Ta (Im-3m), kink in the [1-11]-oriented step on the (110) surface, unreconstructed, from vicinal (15 10 -3), kink spacing 10.4 Å, terrace width 9.1 Å, averaged over Ta atoms with coordination number 10 (cutoff 3.41 Å) by DFT (PBEsol) -> outward relaxation perpendicular to the vicinal surface relative to the bulk-terminated position -0.08 Å, average bond length change relative to bulk -1.3 %, mean energy of the filled d states (EF set to zero) -1.59 eV
a-Al2O3 on a-InGa3Zn2O8, Zn atom (bonded to 3 O at 1.97 to 2.19 Å and 1 Ga at 2.39 Å; 1.9 Å from the defect's centre; 0.2 Å into the amorphous InGa3Zn2O8 from the interface) at an O vacancy (charge 0; 0.2 Å into the amorphous InGa3Zn2O8 from the interface) in a stack by HSE06 hybrid DFT (remark: one small model of the interface) -> IAO-derived net atomic charge q(Zn) in the ground state 1.33 e
fluorite CaF2, Rh(Ca) by G0W0@r2SCAN + r2SCAN relaxation energies (remark: less sure for a partly filled d or f shell; the host's gap may be too narrow; not converged with the cell's size; not checked against measurements) -> transition level ε(2+/1+) measured from the VBM 3.31 eV
amorphous In-Zn oxide (In:Zn = 1:3), O atom (bonded to 2 In and 2 Zn; 3.30 Å from the defect) at an O vacancy (charge +2; the missing O was bonded to 1 In and 3 Zn; nearest metals Zn at 2.1 Å, Zn at 2.1 Å, In at 2.5 Å, Zn at 2.8 Å and In at 3.3 Å) by LAK on r2SCAN geometries (remark: such values missed their lab check; a learned potential made the glass) -> C_Q(¹⁷O) -2.28 MHz